With r2SCAN+rVV10, we obtain for Mo2OsTe4 (P-1) (remark: doubtful: it includes the strain energy of another functional's geometry) an energy of formation of -0.3 eV per atom.
Calculations on SnGeSb (P-3m1) with rev-vdW-DF2 (remark: doubtful: it includes the strain energy of another functional's geometry) yield an energy of formation of 0.2 eV per atom.